[DFT (PBEsol)] (101)-oriented alpha-cristobalite SiO2 with 4.9 Q3 Si-OH surface sites per nm², band of the O-H stretch of weakly hydrogen-bonded OH bonded to Si (the higher in wavenumber of 2 such; 2 modes per cell) at the reacting site before the step O-H* + Mo(NMe2)4 → O-Mo(NMe2)3* + HNMe2, 1.6 nm² cell (remark: not checked against measurements): integrated IR absorption intensity per cell, polarised along the surface normal = 2.6 km/mol
[DFT (PBEsol)] amorphous InGaZnO4 with 6.9 OH per nm², band of the bend of OH bonded to Hf and In (the lower in wavenumber of 2 such; one mode per cell) at the reacting site before the step O-HfCl3* + H2O → O-HfCl2(OH)* + HCl (earlier: HfCl4 binds at O-H and loses Cl as HCl), 1.2 nm² cell (remark: not checked against measurements; one small patch, and a learned potential made the glass; other bonds also changed, which the equation doesn't show; rough, from few k-points): per-cell infrared absorption intensity summed over x and y in the surface plane = 17 km/mol
[r2SCAN+rVV10] Ir(111) (clean), band of the antisymmetric deformation of CH3 bonded to Si (6 modes per cell) at the reacting site before the step Cl* + SiMe3* → SiMe3Cl (earlier: SiMe3Cl dissociates at its bond to Cl), 1.0 nm² cell (remark: not checked against measurements): integrated IR absorption intensity per cell, polarised along the surface normal = 2.5 km/mol
[DFT (PBEsol)] Si(100)-(2×1):H with one H bonded to each Si of every dimer, band of the torsion of CH3 bonded to C (2 modes per cell) at the reacting site after the step Si-H* + Mo(NtBu)2(NMe2)2 → Si-Mo(NtBu)2(NMe2)* + HNMe2, 1.2 nm² cell (remark: not checked against measurements; the product may have lower forms): integrated IR absorption intensity per cell, polarised along the surface normal = 0.0 km/mol
[DFT (PBEsol)] amorphous HfO2 with 6.7 OH per nm², band of the Hf-O stretch of OH bonded to Hf and Mo (mixed with the skeletal bend at Mo bonded to Cl and four O; Hf-O stretch of O bonded to Hf and Mo; one mode per cell) at the reacting site after the step O-H* + MoO2Cl2 → O-MoO2Cl* + HCl, 1.2 nm² cell (remark: not checked against measurements; one small patch, and a learned potential made the glass; the product may have lower forms; less sure, as it couples to atoms that were held): integrated IR absorption intensity per cell, polarised along the surface normal = 0.2 km/mol